HISS run on an As vacancy near the interface of pseudomorphic In0.5Al0.5As on In0.5Ga0.5As(001), 8.1 Å into the In0.5Al0.5As from interface 2, at a site bonded to 2 Al + 2 In (remark: one site in one model; shallow levels aren't counted) finished: sole stable charge state within the In0.5Ga0.5As band gap = 1 e